DFT results

crystal  symmetry  system  functional  result
RhPt2Zn3  P4/mmm  -  PET-OMat-S (machine-learned potential)  second-order elastic constant C11 181.1 GPa; second-order elastic constant C12 181.8 GPa; second-order elastic constant C13 148.9 GPa; second-order elastic constant C33 223.2 GPa; second-order elastic constant C44 87.82 GPa
(11-20) HgZn3Se4 surface  P3m1  6.1 Å slab  DFT (PBEsol)  E_vac − E_CBM 4.0 eV